First-principles data

Formula & Space group & Theory & Bulk modulus [GPa] \\
\hline
Ba$_{3}$CdGe$_{4}$Si & Cm & PET-MAD-S 1.6 (machine-learned potential) & 44 \\